Formula; Space group; System; Theory; Result
YCdAl; P63/mmc; -; PET-OMat-S (machine-learned potential); "elastic constant C44 49.30 GPa; Poisson's ratio (Hill average) 0.218; longitudinal speed of sound in a polycrystal 4.763 km/s; transverse speed of sound in a polycrystal 2.861 km/s; elastic Debye temperature 331.5 K"
intermetallic LaNiBi; P63/mmc, #194; -; PET-OMat-S (machine-learned potential); "elastic constant C44 35.98 GPa; Poisson's ratio (Hill average) 0.346; longitudinal speed of sound in a polycrystal 3.391 km/s; transverse speed of sound in a polycrystal 1.645 km/s; elastic Debye temperature 187.9 K"
hafnium niobium nitride (Hf4NbN4); I4/m, #87; -; PET-MAD-S 1.6 (machine-learned potential); "elastic constant C44 109.2 GPa; Poisson's ratio (Hill average) 0.255; longitudinal speed of sound in a polycrystal 5.522 km/s; transverse speed of sound in a polycrystal 3.166 km/s; elastic Debye temperature 450.0 K"
intermetallic Fe3MnNi12; P4/mmm, #123; -; PET-OMat-S (machine-learned potential); "elastic constant C44 133.9 GPa; Poisson's ratio (Hill average) 0.262; longitudinal speed of sound in a polycrystal 5.800 km/s; transverse speed of sound in a polycrystal 3.295 km/s; elastic Debye temperature 489.1 K"
intermetallic Ca5PdCd4; P4/mmm, #123; -; DFT-PBEsol; "elastic constant C44 24.79 GPa; Poisson's ratio (Hill average) 0.327; longitudinal speed of sound in a polycrystal 3.498 km/s; transverse speed of sound in a polycrystal 1.772 km/s; elastic Debye temperature 201.0 K"
Hf2AuAs4; P-4m2; -; PET-MAD-S 1.6 (machine-learned potential); "elastic constant C44 11.89 GPa; Poisson's ratio (Hill average) 0.392; longitudinal speed of sound in a polycrystal 3.756 km/s; transverse speed of sound in a polycrystal 1.583 km/s; elastic Debye temperature 198.4 K"
intermetallic V5RuFe4; P4/mmm, #123; -; SevenNet-l3i5 (machine-learned potential); "elastic constant C44 38.51 GPa; Poisson's ratio (Hill average) 0.408; longitudinal speed of sound in a polycrystal 5.822 km/s; transverse speed of sound in a polycrystal 2.299 km/s; elastic Debye temperature 335.6 K"
Ga7As6Sb; R3m; -; SevenNet-0 (machine-learned potential); "elastic constant C44 19.50 GPa; Poisson's ratio (Hill average) 0.313; Vickers hardness (empirical estimate) 3.465 GPa; longitudinal speed of sound in a polycrystal 4.062 km/s; transverse speed of sound in a polycrystal 2.119 km/s; elastic Debye temperature 242.7 K"
LaNiO6I; P312, #149; -; DFT-PBEsol; "elastic constant C44 57.91 GPa; largest spin moment on one atom 1.554 μB; Poisson's ratio (Hill average) 0.335; longitudinal speed of sound in a polycrystal 5.855 km/s; transverse speed of sound in a polycrystal 2.918 km/s; elastic Debye temperature 411.6 K"
Cd2InVAs4; I-4; -; PET-OMat-S (machine-learned potential); "elastic constant C44 13.06 GPa; Poisson's ratio (Hill average) 0.390; longitudinal speed of sound in a polycrystal 3.558 km/s; transverse speed of sound in a polycrystal 1.512 km/s; elastic Debye temperature 168.9 K"
V3Mo5; P4/mmm; -; PET-OMat-S (machine-learned potential); "elastic constant C44 54.02 GPa; Poisson's ratio (Hill average) 0.351; longitudinal speed of sound in a polycrystal 6.083 km/s; transverse speed of sound in a polycrystal 2.917 km/s; elastic Debye temperature 397.6 K"
KNaBeGeI6; R3, #146; -; PET-MAD-S 1.6+D3(BJ) (machine-learned potential); "elastic constant C44 4.77 GPa; Poisson's ratio (Hill average) 0.376; longitudinal speed of sound in a polycrystal 2.104 km/s; transverse speed of sound in a polycrystal 0.938 km/s; elastic Debye temperature 92.17 K"
intermetallic Ni8Mg; I4/mmm, #139; -; EAM (force field); "elastic constant C44 69.31 GPa; Poisson's ratio (Hill average) 0.342; longitudinal speed of sound in a polycrystal 4.967 km/s; transverse speed of sound in a polycrystal 2.436 km/s; elastic Debye temperature 351.2 K"
InSnCrF6; P3; -; rVV10; "elastic constant C44 13.53 GPa; largest spin moment on one atom 2.492 μB; Poisson's ratio (Hill average) 0.275"
LuNbN2; P63/mmc; -; DFT-PBEsol; "elastic constant C44 195.6 GPa; Poisson's ratio (Hill average) 0.213; longitudinal speed of sound in a polycrystal 6.931 km/s; transverse speed of sound in a polycrystal 4.184 km/s; elastic Debye temperature 611.4 K"
tantalum copper silicide (TaCuSi); P63/mmc, #194; at the lattice parameters of HfCuSi; SevenNet-0 (machine-learned potential); "elastic constant C44 33.05 GPa; Poisson's ratio (Hill average) 0.350; longitudinal speed of sound in a polycrystal 3.318 km/s; transverse speed of sound in a polycrystal 1.593 km/s; elastic Debye temperature 213.9 K"
intermetallic ScPd2Ga7; I4/mmm, #139; -; SevenNet-0 (machine-learned potential); "elastic constant C44 16.33 GPa; Poisson's ratio (Hill average) 0.413; longitudinal speed of sound in a polycrystal 3.837 km/s; transverse speed of sound in a polycrystal 1.476 km/s; elastic Debye temperature 191.0 K"
calcium aluminum zirconium oxide (CaAl2ZrO6); P4/mmm, #123; -; MACE-MPA-0 (machine-learned potential); "elastic constant C44 133.5 GPa; Poisson's ratio (Hill average) 0.222; longitudinal speed of sound in a polycrystal 8.784 km/s; transverse speed of sound in a polycrystal 5.248 km/s; elastic Debye temperature 802.6 K"
KB2SbO6; R-3, #148; -; SevenNet-0 (machine-learned potential); "elastic constant C44 15.92 GPa; Poisson's ratio (Hill average) 0.246; longitudinal speed of sound in a polycrystal 5.112 km/s; transverse speed of sound in a polycrystal 2.967 km/s; elastic Debye temperature 416.1 K"
tantalum tungsten chromium nitride (TaW4CrN6); P-6m2, #187; -; MACE-MPA-0 (machine-learned potential); "elastic constant C44 129.7 GPa; Poisson's ratio (Hill average) 0.318; longitudinal speed of sound in a polycrystal 6.261 km/s; transverse speed of sound in a polycrystal 3.237 km/s; elastic Debye temperature 502.4 K"
intermetallic Sr4Al5La; P4/mmm, #123; -; MACE-MPA-0 (machine-learned potential); "elastic constant C44 36.80 GPa; Poisson's ratio (Hill average) 0.195; longitudinal speed of sound in a polycrystal 4.270 km/s; transverse speed of sound in a polycrystal 2.628 km/s; elastic Debye temperature 279.0 K"
PuPt2; Fd-3m; -; SOGGA; "elastic constant C44 109.0 GPa; largest spin moment on one atom 5.083 μB; Poisson's ratio (Hill average) 0.292; longitudinal speed of sound in a polycrystal 4.102 km/s; transverse speed of sound in a polycrystal 2.224 km/s; elastic Debye temperature 282.1 K"
intermetallic Hf5Ga4; P63/mcm, #193; at the lattice parameters of Hf5Al4; MACE-MPA-0 (machine-learned potential); "elastic constant C44 48.14 GPa; Poisson's ratio (Hill average) 0.268; longitudinal speed of sound in a polycrystal 3.899 km/s; transverse speed of sound in a polycrystal 2.196 km/s; elastic Debye temperature 271.5 K"
zirconium telluride (Zr3Te); I-4, #82; -; PET-OMAD-S (machine-learned potential); "elastic constant C44 46.16 GPa; Poisson's ratio (Hill average) 0.302; longitudinal speed of sound in a polycrystal 4.853 km/s; transverse speed of sound in a polycrystal 2.584 km/s; elastic Debye temperature 305.8 K"
intermetallic V4TaIr5; P4/mmm, #123; -; MACE-MPA-0 (machine-learned potential); "elastic constant C44 111.1 GPa; Poisson's ratio (Hill average) 0.308; longitudinal speed of sound in a polycrystal 5.175 km/s; transverse speed of sound in a polycrystal 2.728 km/s; elastic Debye temperature 374.2 K"
intermetallic ScCu; Pm-3m, #221; at the lattice parameters of ScAg; DFT-r2SCAN; "elastic constant C44 30.77 GPa; Poisson's ratio (Hill average) 0.243; longitudinal speed of sound in a polycrystal 4.328 km/s; transverse speed of sound in a polycrystal 2.522 km/s; elastic Debye temperature 307.0 K"
ordered Mg0.5Zn0.5In; R-3m, #166; -; PET-MAD-S 1.6 (machine-learned potential); "elastic constant C44 18.33 GPa; Poisson's ratio (Hill average) 0.356; longitudinal speed of sound in a polycrystal 3.283 km/s; transverse speed of sound in a polycrystal 1.552 km/s; elastic Debye temperature 186.6 K"
AuCu2AsSe4; P-42m, #111; -; PET-OMAD-S (machine-learned potential); "elastic constant C44 23.45 GPa; Poisson's ratio (Hill average) 0.333; longitudinal speed of sound in a polycrystal 3.329 km/s; transverse speed of sound in a polycrystal 1.667 km/s; elastic Debye temperature 206.7 K"
intermetallic Au3Cd4; I4/mmm, #139; -; PET-OMat-S (machine-learned potential); "elastic constant C44 21.94 GPa; Poisson's ratio (Hill average) 0.429"
lead manganese chloride (PbMn2Cl6); P-31m, #162; -; PET-OMat-S (machine-learned potential); "elastic constant C44 15.53 GPa; Poisson's ratio (Hill average) 0.337; longitudinal speed of sound in a polycrystal 3.702 km/s; transverse speed of sound in a polycrystal 1.838 km/s; elastic Debye temperature 206.6 K"
cadmium titanium carbide (CdTi2C); R-3m, #166; -; PET-OMat-S (machine-learned potential); "elastic constant C44 46.25 GPa; Poisson's ratio (Hill average) 0.254; longitudinal speed of sound in a polycrystal 5.798 km/s; transverse speed of sound in a polycrystal 3.330 km/s; elastic Debye temperature 444.9 K"
intermetallic MnPd3Co3Pt; P4mm, #99; -; PET-OMat-S (machine-learned potential); "elastic constant C44 89.39 GPa; Poisson's ratio (Hill average) 0.295; longitudinal speed of sound in a polycrystal 4.512 km/s; transverse speed of sound in a polycrystal 2.433 km/s; elastic Debye temperature 338.6 K"